Task: estimate the r²SCAN on r²SCAN+rVV10 geometries result for a C atom (in C5H4N; bonded to H and 2 C; one of 3 alike) of reacted pyridine (split into C5H4N (on Ir and O) and H (on Ir)) on 0.25 ML O(fcc)/Ir(111)-(2×2) (at a coverage of 0.98/nm²) (remark: other products may be lower).
Answer: initial-state Bader charge of C (no core hole) 0.06 e, Bader atomic charge q(C) in the core-hole final state, hole charge counted -1.25 e, adsorbate Bader electron gain in the core-hole state (overstates charge transfer) 0.61 and full span of initial-state C 1s XPS shifts within the set of like atoms (highest − lowest) 0.44 eV

Task: estimate the r²SCAN on r²SCAN+rVV10 geometries result for a C atom (bonded to 3 H and C) of intact adsorbed EtCOOH on a-Al2O3 with OH coverage of 7.2 nm⁻² (at a coverage of 0.90/nm²) (remark: one small patch, and a learned potential made the glass; the surface is metastable, as it has a lower form).
Answer: initial-state Bader charge of C (no core hole) 0.07 e, Bader atomic charge q(C) in the core-hole final state, hole charge counted -1.10 e and adsorbate Bader electron gain in the core-hole state (overstates charge transfer) 0.06

Task: estimate the r²SCAN on r²SCAN+rVV10 geometries result for a C atom (in C4H10AlO; bonded to H, O and 2 C) of reacted AlMe2(OiPr) (split into C4H10AlO (on Co and Si) and CH3 (on Si)) on adsorbate-free (111) surface of CoSi2 with Si/Co/Si as its top three atomic layers (at a coverage of 0.91/nm²) (remark: other products may be lower).
Answer: initial-state Bader charge of C (no core hole) 0.38 e, Bader atomic charge q(C) in the core-hole final state, hole charge counted -0.65 e and adsorbate Bader electron gain in the core-hole state (overstates charge transfer) 0.49

Q: What does r²SCAN on r²SCAN+rVV10 geometries give for a C atom (bonded to 2 C and N) of intact adsorbed aniline on bare monoclinic ZrO2(-111) (coverage 0.75 per nm²)?
A: The initial-state Bader charge of C (no core hole) is 0.26 e, the Bader atomic charge q(C) in the core-hole final state, hole charge counted is -0.88 e and the adsorbate Bader electron gain in the core-hole state (overstates charge transfer) is 0.14.

Task: estimate the r²SCAN on r²SCAN+rVV10 geometries result for a C atom (bonded to 2 H and 2 C; one of 2 alike) of intact adsorbed Ru(EtCp)2 on bare monoclinic HfO2(-111) (coverage 0.76 per nm²).
Answer: initial-state Bader charge of C (no core hole) 0.09 e, Bader atomic charge q(C) in the core-hole final state, hole charge counted -1.07 e, adsorbate Bader electron gain in the core-hole state (overstates charge transfer) 0.08 and full span of initial-state C 1s XPS shifts within the set of like atoms (highest − lowest) 0.24 eV

Q: What does r²SCAN on r²SCAN+rVV10 geometries give for a C atom (in a molecule with no bond to the surface; bonded to H and 2 C; one of 4 alike) of intact adsorbed benzotriazole on α-cristobalite SiO2(101) with 4.9 single silanols per nm² (coverage 0.61 per nm²)?
A: The initial-state Bader charge of C (no core hole) is 0.04 e, the Bader atomic charge q(C) in the core-hole final state, hole charge counted is -1.21 e, the adsorbate Bader electron gain in the core-hole state (overstates charge transfer) is 0.06 and the full span of initial-state C 1s XPS shifts within the set of like atoms (highest − lowest) is 0.22 eV.

Q: What does r²SCAN on r²SCAN+rVV10 geometries give for a C atom (in C6H18N3Si; bonded to 3 H and N; C-N 1.45 Å) of reacted SiH(NMe2)3 (split into C6H18N3Si (on Rh) and H (on Rh)) on adsorbate-free Rh(111) (at a coverage of 1.01/nm²) (remark: other products may be lower; the hole is probably overscreened in this small cell)?
A: The Bader atomic charge q(C) in the core-hole final state, hole charge counted is -0.75 e and the adsorbate Bader electron gain in the core-hole state (overstates charge transfer) is 0.54.

Q: What does r²SCAN on r²SCAN+rVV10 geometries give for a C atom (in CH3; bonded to 3 H, and to 3 Ru of the surface) of reacted AlHMe2 (split into CH4Al (on Ru) and CH3 (on Ru)) on bare Ru(0001) (coverage 0.99 per nm²) (remark: other products may be lower)?
A: The initial-state Bader charge of C (no core hole) is -0.46 e, the Bader atomic charge q(C) in the core-hole final state, hole charge counted is -1.19 e and the adsorbate Bader electron gain in the core-hole state (overstates charge transfer) is 0.69.

Q: What does r²SCAN on r²SCAN+rVV10 geometries give for a C atom (bonded to H and 2 C; C-C 1.39 to 1.40 Å; one of 2 alike) of gaseous trimethoxy(phenyl)silane (SiPh(OMe)3) (isolated molecule)?
A: The initial-state Bader charge of C (no core hole) is -0.10 e, the Bader atomic charge q(C) in the core-hole final state, hole charge counted is -1.22 e and the full span of initial-state C 1s XPS shifts within the set of like atoms (highest − lowest) is 0.08 eV.

Q: What does r²SCAN on r²SCAN+rVV10 geometries give for a C atom (in C4H12N, which has no bond to the surface; bonded to 2 H and 2 C; one of 2 alike) of reacted BuNH2 (turned into C4H12N (with H from the slab, with no bond to the surface)) on surface-hydroxylated anatase TiO2(001) (4.7 OH_t/nm²) (at a coverage of 0.78/nm²) (remark: the real surface's full reconstruction is left out; other products may be lower)?
A: The initial-state Bader charge of C (no core hole) is 0.10 e, the Bader atomic charge q(C) in the core-hole final state, hole charge counted is -1.04 e, the adsorbate Bader electron gain in the core-hole state (overstates charge transfer) is 0.06 and the full span of initial-state C 1s XPS shifts within the set of like atoms (highest − lowest) is 0.24 eV.

Q: What does r²SCAN on r²SCAN+rVV10 geometries give for a C atom (bonded to 2 O and C) of intact adsorbed EtCOOH on 0.5 ML O(3-fold hollow)/Mo(110)-(2×1) (at a coverage of 0.89/nm²)?
A: The initial-state Bader charge of C (no core hole) is 1.51 e, the Bader atomic charge q(C) in the core-hole final state, hole charge counted is 0.32 e and the adsorbate Bader electron gain in the core-hole state (overstates charge transfer) is 1.03.

Q: What does r²SCAN on r²SCAN+rVV10 geometries give for a C atom (in CH3; bonded to 3 H, and to Si of the surface) of reacted InMe3 (split into C2H6ClIn (with Cl from the slab, with no bond to the surface) and CH3 (on Si)) on Si(111) surface with each outermost Si atom capped by one Cl atom (at a coverage of 0.87/nm²) (remark: other products may be lower)?
A: The initial-state Bader charge of C (no core hole) is -0.77 e, the Bader atomic charge q(C) in the core-hole final state, hole charge counted is -1.46 e and the adsorbate Bader electron gain in the core-hole state (overstates charge transfer) is 0.30.

Task: estimate the r²SCAN on r²SCAN+rVV10 geometries result for a C atom (bonded to 3 H and N; one of 4 alike) of intact adsorbed SiMe2(NMe2)2 on bare RuAl(110) surface (at a coverage of 1.00/nm²).
Answer: initial-state Bader charge of C (no core hole) 0.25 e and full span of initial-state C 1s XPS shifts within the set of like atoms (highest − lowest) 0.05 eV

Task: estimate the r²SCAN on r²SCAN+rVV10 geometries result for a C atom (in C4H10Al; bonded to 3 H and C; C-C 1.54 Å) of reacted AlEt3 (split into C4H10Al (on O) and C2H5 (on Ga)) on clean amorphous InGaZnO4 surface (at a coverage of 0.86/nm²) (remark: one small patch, and a learned potential made the glass; other products may be lower).
Answer: initial-state Bader charge of C (no core hole) 0.02 e, Bader atomic charge q(C) in the core-hole final state, hole charge counted -1.10 e and adsorbate Bader electron gain in the core-hole state (overstates charge transfer) 0.11

Q: What does r²SCAN on r²SCAN+rVV10 geometries give for a C atom (in C3H9Si; bonded to 3 H and Si, and to Si of the surface) of the adsorbed product of the step SiMe3(NMe2) → SiMe3* + NMe2* on bare β-Si3N4(0001) (coverage 0.67 per nm²) (remark: the surface is metastable, as it has a lower form; the product may have lower forms)?
A: The initial-state Bader charge of C (no core hole) is -1.04 e, the Bader atomic charge q(C) in the core-hole final state, hole charge counted is -1.58 e and the adsorbate Bader electron gain in the core-hole state (overstates charge transfer) is 0.24.

Q: What does r²SCAN give for substitutional C on the Ga site at the (111) intrinsic stacking fault in cubic GaSb [F-43m, No. 216] (q = +1)?
A: The Q_Bader(C), site nearest the fault plane is -1.11 e, the nearest-neighbour distance of C at the site closest to the fault plane is 2.311 angstrom, the Bader charge of C far from the fault is -1.10 e and the nearest-neighbor distance of C far from the fault is 2.321 angstrom.